Calculated properties

| formula | space group | case | theory | result |
|---|---|---|---|---|
| monoclinic ordered GaP0.6As0.4 | C2, monoclinic | -1% biaxial strain parallel to (010) | LDA | directional harmonic mean hole mass ⟨1/mh*⟩⁻¹ 0.158 m₀ |
| trigonal SnTi2S6 | P-3m1, trigonal | - | HLE16 | directional harmonic mean hole mass ⟨1/mh*⟩⁻¹ 1.289 m₀ |
| monoclinic PbGe3O8 | C2/m, monoclinic | - | PBEsol | directional harmonic mean hole mass ⟨1/mh*⟩⁻¹ 1.496 m₀; arithmetic mean of the Voigt and Reuss shear moduli 98.95 GPa; Young's modulus (Voigt–Reuss–Hill average) 254.2 GPa; Poisson's ratio (Hill) 0.285; longitudinal wave speed cL in a polycrystal 6.708 km s⁻¹ |
| tetragonal ordered Ca3Sn0.5Si0.5O | P4/mmm, tetragonal | - | SOGGA11 | directional harmonic mean hole mass ⟨1/mh*⟩⁻¹ 0.112 m₀; arithmetic mean of the Voigt and Reuss shear moduli 41.00 GPa; Young's modulus (Voigt–Reuss–Hill average) 94.96 GPa; elastic stiffness coefficient c11 106.0 GPa; elastic stiffness coefficient c12 11.77 GPa |